- KBeAs (P63/mmc): r2SCAN+rVV10 lowest optical phonon frequency at Γ 65 cm^-1, highest optical phonon frequency for q → 0 including the nonanalytic term 585 cm^-1
- calcium magnesium silicide CaMg2Si2 (P4/mmm, No. 123): DFT (PBEsol) line resistivity at 8 nm linewidth and 300 K (square cross-section) 28.9 uOhm cm
- Au2GeS3 (Cmc21, No. 36): HSE06 hybrid DFT calculated band gap 1.41 eV
- Be4IBrF6 (Cm, No. 8): DFT (PBE) enthalpy of formation -2.61 eV/atom